| Compound | Case | Method | Remark | Isotropic component of the germanium-73 hyperfine tensor [MHz] | Uniaxial part (A∥ − A_iso)/2 of the Ge-73 hyperfine tensor [MHz] |
|---|---|---|---|---|---|
| germanium-I | Ti at an interstitial site, at the measured lattice, charge +1, spin 3/2, about Td symmetry, nucleus: Ge with 4 Ge at 2.43 to 2.45 Å, 5.0 Å from the atom with the most spin, mean of 4 alike | hybrid DFT (HSE06) | the isotropic part lacks core polarization | -6.39 | 0.03 |
| zinc-blende GeSi | Co incorporated on the Si sublattice, an ordered alloy, charge 0, spin 1/2, about C3v symmetry, nucleus: Ge with 1 Co at 2.35 Å and 3 Si at 2.40 Å, 2.35 Å from the atom with the most spin | PBEsol on HSE06 geometries | another electronic state than HSE06's; may be spin-contaminated; the isotropic part lacks core polarization | -34.5 | -5.02 |
| alpha-quartz germanium(IV) oxide | Al incorporated on the Ge sublattice paired with H at an interstitial site, charge +1, spin 1/2, about C1 symmetry, nucleus: Ge with 4 O at 1.73 to 1.75 Å, 4.02 Å from the atom with the most spin | PBEsol on HSE06 geometries | HSE06, which gave the structure, may spread the hole too far; the isotropic part lacks core polarization | 5.17 | -0.11 |